Simulation summary

Compound  Symmetry  System  Functional  Remark  Result
iridium monosilicide  Pnma  vacancy-assisted niobium migration, Ir-substitutional, in a pair with V_Ir, axes chosen so that c > a > b  PBEsol on r2SCAN geometries  not checked against measurements; an upper bound; activation energies built on it missed their lab check  migration barrier (along [010]) 3.02 eV; upper bound on the migration barrier (within the (001) plane) 3.43 eV; upper bound on the migration barrier (in all three dimensions) 3.69 eV; top of the highest hop in which the guest moves (above the lowest guest-vacancy pair) 2.99 eV
a-InGaZnO (In:Ga:Zn = 2:1:3)  -  Zn atom (bonded to 5 O; to 4 O without the defect; 2.61 Å from the defect) at interstitial H (charge +1; as a hydroxyl; nearest metals Ga at 2.2 Å, Zn at 2.4 Å, Zn at 2.6 Å, Ga at 2.9 Å and In at 2.9 Å)  LAK on r2SCAN geometries  such values missed their lab check; a learned potential made the glass  quadrupole coupling C_Q of ⁶⁷Zn -18.7 MHz
initially bare ZrN(100), after adsorbing 7.2 H per nm²  -  0.84 nm² cell  r2SCAN+rVV10  a rebuilt layer, which a real surface needn't reach  work function 4.15 eV; change in work function from the unmodified surface 1.86 eV
OsAl  Pm-3m  vacancy-assisted rhenium migration, replacing aluminum, with an aluminum-site vacancy as its partner  PBEsol on r2SCAN geometries  not checked against measurements; in the lowest pair an atom of Os has filled the Al vacancy and left its own site empty  solute-vacancy binding energy (positive if they attract) 0.41 eV
acetylacetone (enol) adsorbed on bare anatase TiO2(001)  -  intact molecule, surface coverage 0.78 nm^-2  rev-vdW-DF2//r2SCAN+rVV10  the real surface's reconstruction is left out; the surface is metastable, as it has a lower form; at best metastable, as a reacted form is lower in r2SCAN+rVV10; a bond of the surface opens  adsorption energy (negative if bound) -1.97 eV
orthorhombic Hf0.5Zr0.5O2(100) on amorphous SiO2  -  added Al atom (bonded to 4 O at 1.74 to 1.85 Å; 1.3 Å into the orthorhombic Hf0.5Zr0.5O2 from the interface) at an O vacancy with 2 Al in place of Hf and Zr beside it (charge 0; 1.1 Å into the orthorhombic Hf0.5Zr0.5O2 from the interface) in a stack  r2SCAN ΔSCF on HSE06 geometries  atoms' shifts narrowly missed their lab check; one small model of the interface; the alloy is an ordered stand-in  core-level Al 2p binding energy (from the valence band maximum of orthorhombic Hf0.5Zr0.5O2, calibrated to one measured line) 72.07 eV
ZnO (P63mc) at a doping level of 1.2×10²¹ cm⁻³ (2.78% substitution of Zn by Bi)  -  periodic dopants in the neutral charge state, lattice vectors of the r2SCAN-relaxed undoped host, spin-orbit effects omitted  r²SCAN  not checked against measurements  shift on doping of the lowest level into which the conduction band edge splits -1.537 eV; spectral weight of the lowest level into which the conduction band edge splits 23 %; shift on doping of the second-lowest level into which the conduction band edge splits 0.362 eV; spectral weight of the second-lowest level into which the conduction band edge splits 73 %
hafnium zirconate  Pc  rhodium atom occupying a hafnium lattice site (Rh_Hf), polar orthorhombic phase, Hf and Zr in alternate (001) planes, charge +1, spin 1, about C1 symmetry, nucleus: Zr with 7 O at 2.03 to 2.33 Å, 3.4 Å from the atom with the most spin  HSE06  hardly checked against measurements for such a metal; the isotropic part is numerically unsure by about 3 MHz; the isotropic part lacks core polarization  isotropic ⁹¹Zr hyperfine coupling a -5.27 MHz